Calculated properties

O vacancy with 2 N in place of 2 O beside it near the interface of monoclinic HfO2(001) on amorphous SiO2, 0.7 Å into the monoclinic HfO2 from interface 1 by DFT-r2SCAN (remark: one site in one model; involves a charge at which two N have bonded as N2 or its anion; the defect moves or rebonds away from this site; a nearby site is lower; a lower state of another sort isn't counted; the same calculation in HSE06 missed its lab check) => transition level above valence band of monoclinic HfO2 (+5/+2) 0.78 eV